DFT results

We ran r²SCAN on the bismuth telluride BiTe₃ (R-3m, No. 166) (element: Te) and found that its mean screening shift of the Te 3d5/2 core level is 0.21 eV.

We ran r²SCAN on the scandium aluminum telluride ScAl₂Te₄ (R-3m, No. 166) (element: Te) and found that its mean screening shift of the Te 3d5/2 core level is 0.64 eV.